Simulation summary

[DD-RSH-CAM] antimonselite (antimony(III) selenide), Te on the Se site (Te_Se), Wyckoff 4c, CN = 3 (Sb), d_avg = 2.87 Å: minimum Te–Se interatomic distance in charge state +2 = 2.57 angstrom, displacement of Te from the lattice site in charge state +2 = 0.76 angstrom, minimum Te–Sb interatomic distance in charge state 0 = 2.86 angstrom, displacement of Te from the lattice site in charge state 0 = 0.12 angstrom